Computed values

EtOH adsorbed on bare amorphous InGaZnO4, coverage 0.86 × 10¹⁴ cm⁻², molecular state
functional: rev-vdW-DF2//r2SCAN+rVV10
remark: not checked against measurements; one small patch, and a learned potential made the glass
adsorption energy (negative if bound): -1.50 eV